Calculated properties

Si0.5Ge0.5(100), with OH on each dimer's Si and H on its Ge, on alternate sides of the row, W atom (in F5W; bonded to 5 F, and to O of the surface) of the adsorbed product of the step O-H* + WF6 → O-WF5* + HF, coverage 0.82 per nm² by r²SCAN ΔSCF on r²SCAN+rVV10 geometries (remark: not checked against measurements; one random arrangement of the alloy; the product may have lower forms; less sure for a transition metal in a compound) -> W 4f7/2 CLS in the initial-state approximation, relative to W bonded to 6 F in an isolated WF₆ molecule -1.69 eV